Simulation summary

* amorphous In-Ga oxide (In:Ga = 1:2), O vacancy (charge +1; the missing O was bonded to 3 Ga; nearest metals Ga at 1.9 Å, Ga at 2.0 Å, Ga at 2.5 Å, In at 3.2 Å and Ga at 3.3 Å): HSE06 (remark: not checked against measurements; a learned potential made the glass; it may ionize in a larger cell) energy relative to the mean of the two neighbouring charge states (positive if this form is never stable) 0.22 eV
* amorphous In-Ga-Zn-O (In:Ga:Zn = 1:1:2), O vacancy holding one H (charge 0; as H on metal; the missing O was bonded to 1 In, 1 Ga and 2 Zn; nearest metals Zn at 1.9 Å, Ga at 2.0 Å, In at 2.1 Å, Zn at 2.3 Å and Zn at 3.4 Å): HSE06 (remark: not checked against measurements; a learned potential made the glass; it may ionize in a larger cell) energy relative to the mean of the two neighbouring charge states (positive if this form is never stable) 0.64 eV
* low-density amorphous InGaZnO4 (5.24 g/cm³), O vacancy (charge +1; the missing O was bonded to 1 Ga and 2 Zn; nearest metals Ga at 1.9 Å, Zn at 2.3 Å, Zn at 2.3 Å, Zn at 3.1 Å and In at 3.7 Å): HSE06 (remark: not checked against measurements; a learned potential made the glass) energy relative to the mean of the two neighbouring charge states (positive if this form is never stable) 0.37 eV
* amorphous In-Ga-Zn-O (In:Ga:Zn = 4:1:1), O vacancy holding one H (charge 0; as H on metal; the missing O was bonded to 3 In and 1 Ga; nearest metals In at 1.8 Å, In at 1.9 Å, In at 2.5 Å, In at 3.3 Å and In at 3.4 Å): HSE06 (remark: not checked against measurements; a learned potential made the glass; it may ionize in a larger cell) energy relative to the mean of the two neighbouring charge states (positive if this form is never stable) 1.00 eV
* amorphous In-Ga-Zn-O (In:Ga:Zn = 1:3:6), O vacancy holding one H (charge 0; as H on metal; the missing O was bonded to 1 Ga and 3 Zn; nearest metals Ga at 1.8 Å, Zn at 1.9 Å, Zn at 2.2 Å, Zn at 2.7 Å and Zn at 3.3 Å): HSE06 (remark: not checked against measurements; a learned potential made the glass) energy relative to the mean of the two neighbouring charge states (positive if this form is never stable) 1.03 eV
* amorphous In-Ga-Zn-O (In:Ga:Zn = 10:1:1), O vacancy (charge +1; the missing O was bonded to 2 In and 1 Ga; nearest metals Ga at 2.0 Å, In at 2.3 Å, In at 2.7 Å, Zn at 3.6 Å and Ga at 3.8 Å): HSE06 (remark: not checked against measurements; a learned potential made the glass) energy relative to the mean of the two neighbouring charge states (positive if this form is never stable) 1.73 eV
* amorphous InZnO_x (In/Zn = 1/1), O vacancy (charge +1; the missing O was bonded to 3 In and 1 Zn; nearest metals In at 2.1 Å, In at 2.5 Å, Zn at 2.6 Å, In at 2.9 Å and Zn at 3.4 Å): HSE06 (remark: not checked against measurements; a learned potential made the glass; it may ionize in a larger cell) energy relative to the mean of the two neighbouring charge states (positive if this form is never stable) 0.70 eV
* amorphous InGaO_x (In/Ga = 1/5), O vacancy (charge +1; the missing O was bonded to 1 In and 2 Ga; nearest metals Ga at 1.5 Å, Ga at 2.0 Å, In at 2.5 Å, Ga at 3.3 Å and Ga at 3.6 Å): HSE06 (remark: not checked against measurements; a learned potential made the glass) energy relative to the mean of the two neighbouring charge states (positive if this form is never stable) 0.96 eV
* amorphous In-Ga-Zn-O (In:Ga:Zn = 3:1:1), O vacancy (charge +1; the missing O was bonded to 4 In; nearest metals In at 2.1 Å, In at 2.2 Å, In at 2.5 Å, In at 2.6 Å and In at 3.6 Å): HSE06 (remark: not checked against measurements; a learned potential made the glass; the structure isn't a minimum in HSE06) energy relative to the mean of the two neighbouring charge states (positive if this form is never stable) 0.48 eV
* amorphous form of Ga2O3, O vacancy holding one H (charge 0; as H on metal; the missing O was bonded to 3 Ga; nearest metals Ga at 1.7 Å, Ga at 1.9 Å, Ga at 2.1 Å, Ga at 2.8 Å and Ga at 3.1 Å): HSE06 (remark: not checked against measurements; a learned potential made the glass) energy relative to the mean of the two neighbouring charge states (positive if this form is never stable) 0.28 eV
* amorphous GaZnO_x (Ga/Zn = 1/1), O vacancy (charge +1; the missing O was bonded to 4 Zn; nearest metals Zn at 1.9 Å, Zn at 1.9 Å, Zn at 2.1 Å, Zn at 2.8 Å and Ga at 3.3 Å): HSE06 (remark: not checked against measurements; a learned potential made the glass) energy relative to the mean of the two neighbouring charge states (positive if this form is never stable) 0.35 eV
* amorphous GaZnO_x (Ga/Zn = 2/1), O vacancy (charge +1; the missing O was bonded to 3 Ga; nearest metals Ga at 1.5 Å, Ga at 2.2 Å, Ga at 2.6 Å, Zn at 3.3 Å and Ga at 3.3 Å): HSE06 (remark: not checked against measurements; a learned potential made the glass) energy relative to the mean of the two neighbouring charge states (positive if this form is never stable) 0.49 eV
* amorphous In-Ga oxide (In:Ga = 3:1), O vacancy (charge +1; the missing O was bonded to 4 In; nearest metals In at 2.0 Å, In at 2.2 Å, In at 2.3 Å, In at 3.0 Å and Ga at 3.2 Å): HSE06 (remark: not checked against measurements; a learned potential made the glass; it may ionize in a larger cell) energy relative to the mean of the two neighbouring charge states (positive if this form is never stable) 0.17 eV
* amorphous In-Ga-Zn oxide (In:Ga:Zn = 1:2:1), O vacancy (charge +1; the missing O was bonded to 1 In, 2 Ga and 1 Zn; nearest metals Ga at 1.8 Å, In at 1.9 Å, Ga at 2.5 Å, Zn at 2.6 Å and Ga at 3.8 Å): HSE06 (remark: not checked against measurements; a learned potential made the glass) energy relative to the mean of the two neighbouring charge states (positive if this form is never stable) 1.02 eV
* amorphous In-Ga oxide (In:Ga = 2:1), O vacancy (charge +1; the missing O was bonded to 1 In and 2 Ga; nearest metals Ga at 2.0 Å, In at 2.1 Å, Ga at 2.6 Å, Ga at 2.9 Å and In at 3.6 Å): HSE06 (remark: not checked against measurements; a learned potential made the glass; the structure isn't a minimum in HSE06; it may ionize in a larger cell) energy relative to the mean of the two neighbouring charge states (positive if this form is never stable) 0.28 eV
* amorphous In-Ga-Zn-O (In:Ga:Zn = 5:1:6), O vacancy (charge +1; the missing O was bonded to 1 In, 1 Ga and 1 Zn; nearest metals Ga at 1.8 Å, Zn at 2.1 Å, In at 2.4 Å, Zn at 3.3 Å and Zn at 3.8 Å): HSE06 (remark: not checked against measurements; a learned potential made the glass; it may ionize in a larger cell) energy relative to the mean of the two neighbouring charge states (positive if this form is never stable) 1.11 eV
* amorphous Ga-Zn oxide (Ga:Zn = 1:5), O vacancy (charge +1; the missing O was bonded to 1 Ga and 3 Zn; nearest metals Ga at 1.7 Å, Zn at 1.8 Å, Zn at 2.8 Å, Zn at 2.8 Å and Zn at 3.1 Å): HSE06 (remark: not checked against measurements; a learned potential made the glass) energy relative to the mean of the two neighbouring charge states (positive if this form is never stable) 0.91 eV
* amorphous In-Ga-Zn-O (In:Ga:Zn = 2:3:1), O vacancy holding one H (charge 0; as H on metal; the missing O was bonded to 2 In, 1 Ga and 1 Zn; nearest metals In at 1.9 Å, In at 2.0 Å, In at 2.6 Å, In at 2.8 Å and Ga at 3.4 Å): HSE06 (remark: not checked against measurements; a learned potential made the glass) energy relative to the mean of the two neighbouring charge states (positive if this form is never stable) 1.42 eV
* amorphous GaZnO_x (Ga/Zn = 5/1), O vacancy (charge +1; the missing O was bonded to 2 Ga and 2 Zn; nearest metals Ga at 1.8 Å, Zn at 2.0 Å, Zn at 2.2 Å, Ga at 2.3 Å and Ga at 3.2 Å): HSE06 (remark: not checked against measurements; a learned potential made the glass) energy relative to the mean of the two neighbouring charge states (positive if this form is never stable) 0.84 eV
* amorphous In-Ga-Zn oxide (In:Ga:Zn = 1:3:2), O vacancy (charge +1; the missing O was bonded to 2 In, 1 Ga and 1 Zn; nearest metals In at 2.1 Å, Zn at 2.2 Å, In at 2.4 Å, Ga at 3.0 Å and Zn at 3.1 Å): HSE06 (remark: not checked against measurements; a learned potential made the glass) energy relative to the mean of the two neighbouring charge states (positive if this form is never stable) 0.25 eV
* amorphous In-Ga-Zn-O (In:Ga:Zn = 2:1:3), O vacancy (charge +1; the missing O was bonded to 2 In and 2 Zn; nearest metals In at 1.8 Å, Zn at 1.8 Å, Zn at 2.4 Å, In at 2.4 Å and Zn at 3.7 Å): HSE06 (remark: not checked against measurements; a learned potential made the glass; it may ionize in a larger cell) energy relative to the mean of the two neighbouring charge states (positive if this form is never stable) 0.65 eV